compound; space group; case; functional; electronic density of states at the Fermi energy, N(E_F) [states/(eV atom)]
tungsten (W); Im-3m, cubic; random distribution of I on the W sublattice, c = 6.0/100 per lattice site; LDA on PBEsol geometries; 0.49